Calculated properties

freestanding ZrO$_2$ membrane with (101) faces and 6 cation layers, derived from the tetragonal P42/nmc polymorph, Ba in the cation layer nearest the surface, 1 Ba-for-Zr substitution and 1 missing O per 45 Å² cell, nothing adsorbed, axes of the 3.6 × 3.6 × 5.2 Å cell
functional: LDA on r²SCAN+rVV10 geometries
remark: the same calculation in r2SCAN+rVV10 missed its lab check; includes the doped film's leaving its phase with the dopants in the middle
E$_{seg}$ of Ba referenced to the middle of the film, negative = favorable: -2.626 eV per Ba